{"formula": "slab model of the monoclinic Hf0.5Zr0.5O2 (-111) surface (P21/c, free-standing, 6 cation layers)", "case": "Hf and Zr in alternate planes, bare, doped with 1 N for O and 1 F for O per 44 Å² cell, dopants in the outermost cation layer", "xc": "one-shot HSE06 on r²SCAN+rVV10 orbitals and geometries", "remark": "not checked against measurements; the k-mesh can miss a band edge", "dopant-side surface ionization potential [eV]": 7.19, "IE (face away from the dopants) [eV]": 7.58, "electron affinity (E_vac − E_C), near-dopant face [eV]": 2.06, "χ (surface far from the dopants) [eV]": 2.45, "calculated bandgap (counting any surface states) [eV]": 5.13}